With r²SCAN, we obtain for BiRuO4 (P2_1/c, #14) an average volume per atom of 12.6 Å³/atom.
Calculations on NbVC (P3m1, #156) with r²SCAN yield a shear modulus of 81 GPa and a Young's modulus of 217 GPa.
With r²SCAN, we obtain for Y6Pd16Al7 (Fm-3m, #225) (species: O2) an energy liberated on incorporation of O2 of 11.63 eV per molecule and a first-step O2 uptake by mass of 1.0 %.
Calculations on GaAlSb2 (I-42d, #122) with HSE yield a calculated smallest direct gap of 1.48 eV and a calculated E_gap with SO coupling of 1.16 eV.
With r²SCAN, we obtain for OsRh31Ge16 (Pm, #6) an average volume per atom of 13.9 Å³/atom.
With the study of doping limits (r²SCAN, against HSE06's band edges), we obtain for LiCuZnGeS4 (I-4, #82) a p-type pinning energy relative to the VBM of 0.72 eV, an n-type doping limit (E_CBM − E_F) of 0.92 eV and a lesser of the p-type doping limit above E_V and the n-type doping limit below E_C of 0.72 eV.
With r²SCAN+rVV10, we obtain for AgCuMgSiTe3Se (P1, #1) a net magnetic moment μ of 0.00 μ_B/atom.
Calculations on the (100) face of Ba2Al2S5 (C2/c, #15) with r²SCAN yield a surface energy γ of 0.39 J/m^2.